Calculated properties

Tl4IBr3 [Cmmm] by r2SCAN+rVV10 -> E$_{f}$ -0.9 eV per atom